Calculated properties

Calculations on K10O3I4 (space group I4/mmm, no. 139) with r2SCAN+rVV10 yield a valence-band separation E_v1 − E_v2 of 0.00 eV. Calculations on C8H18N4O3 (space group C2/c, no. 15) with r2SCAN+rVV10 yield a valence-band separation E_v1 − E_v2 of 0.00 eV. With r2SCAN+rVV10, we obtain for Se2S (space group C2, no. 5) a valence-band separation E_v1 − E_v2 of 0.60 eV. Calculations on CeAcBeN3 (space group P21/m, no. 11) with r2SCAN meta-GGA yield a valence-band separation E_v1 − E_v2 of 0.00 eV. Calculations on C12H22N2O2S2 (space group P-1) with r2SCAN+rVV10 yield a valence-band separation E_v1 − E_v2 of 0.12 eV. With r2SCAN meta-GGA, we obtain for BaZr4(AsO4)6 (space group R-3, no. 148) a valence-band separation E_v1 − E_v2 of 0.00 eV. Calculations on NaGaOS (space group Pmc21, no. 26) with r2SCAN meta-GGA yield a valence-band separation E_v1 − E_v2 of 0.00 eV. With r2SCAN meta-GGA, we obtain for Ca4BiPO (space group I4mm) a valence-band separation E_v1 − E_v2 of 0.00 eV. With r2SCAN+rVV10, we obtain for RbInS2 (space group I4/mcm, no. 140) a valence-band separation E_v1 − E_v2 of 0.00 eV. Calculations on RbKVSe2S (space group C2/m, no. 12) with r2SCAN+rVV10 yield a valence-band separation E_v1 − E_v2 of 0.97 eV. With r2SCAN+rVV10, we obtain for Cs2MoO2S2 (space group P21/c) a valence-band separation E_v1 − E_v2 of 0.00 eV. With r2SCAN meta-GGA, we obtain for In2TiO5 (indium titanate) (space group Cmcm, no. 63) a valence-band separation E_v1 − E_v2 of 0.01 eV. With r2SCAN+rVV10, we obtain for Ge4SiSe6 (space group Cc, no. 9) a valence-band separation E_v1 − E_v2 of 0.21 eV. Calculations on La2AgAlTe5 (space group Cmc21) with r2SCAN+rVV10 yield a valence-band separation E_v1 − E_v2 of 0.09 eV. Calculations on Sr2V2O7 (distrontium divanadate) (space group Cmc21, no. 36) with r2SCAN meta-GGA yield a valence-band separation E_v1 − E_v2 of 0.00 eV. Calculations on RbS2 (space group I-42d, no. 122) with r2SCAN+rVV10 yield a valence-band separation E_v1 − E_v2 of 0.00 eV. With r2SCAN meta-GGA, we obtain for TbB3O6 (terbium metaborate) (space group Pbcn, no. 60) a valence-band separation E_v1 − E_v2 of 0.00 eV. Calculations on double perovskite Sr2MgUO6 with r2SCAN meta-GGA yield a valence-band separation E_v1 − E_v2 of 0.00 eV. With r2SCAN meta-GGA, we obtain for TlLuBeF6 (space group P21/m) a valence-band separation E_v1 − E_v2 of 0.00 eV. Calculations on K2PbThS4 (space group P2/m, no. 10) with r2SCAN+rVV10 yield a valence-band separation E_v1 − E_v2 of 0.73 eV. Calculations on C12H11N3 (space group P21) with r2SCAN+rVV10 yield a valence-band separation E_v1 − E_v2 of 0.00 eV. With r2SCAN+rVV10, we obtain for K6NbTlAs4 (space group Pnma, no. 62) a valence-band separation E_v1 − E_v2 of 0.00 eV. With r2SCAN meta-GGA, we obtain for Dy2O3 (dysprosium sesquioxide) (space group R-3c, no. 167) a valence-band separation E_v1 − E_v2 of 0.01 eV. With r2SCAN meta-GGA, we obtain for Ba3PbF8 (space group I4/mmm, no. 139) a valence-band separation E_v1 − E_v2 of 1.17 eV. Calculations on Y2VO4(AsO4) (space group I-4m2, no. 119) with r2SCAN meta-GGA yield a valence-band separation E_v1 − E_v2 of 0.05 eV. Calculations on Sb(SH)S (space group Pnma, no. 62) with r2SCAN+rVV10 yield a valence-band separation E_v1 − E_v2 of 0.02 eV. With r2SCAN+rVV10, we obtain for C20H13I (space group R-3, no. 148) a valence-band separation E_v1 − E_v2 of 0.00 eV. Calculations on Sr2RhPaO6 (space group Fm-3m) with r2SCAN meta-GGA yield a valence-band separation E_v1 − E_v2 of 0.00 eV. With r2SCAN+rVV10, we obtain for KSe3 (space group C2, no. 5) a valence-band separation E_v1 − E_v2 of 0.58 eV. Calculations on TlSbSeS (space group P-1, no. 2) with r2SCAN+rVV10 yield a valence-band separation E_v1 − E_v2 of 0.31 eV. Calculations on Cs4B2S5 (space group Cm, no. 8) with r2SCAN+rVV10 yield a valence-band separation E_v1 − E_v2 of 0.43 eV. Calculations on RbPbBiBr6 (space group P-31c, no. 163) with r2SCAN+rVV10 yield a valence-band separation E_v1 − E_v2 of 0.00 eV.